{"formula": "MgCoSi2O6 orthopyroxene", "xc": "HSE06", "size of the largest magnetic moment inside any cobalt atomic sphere [Bohr magnetons]": 2.59}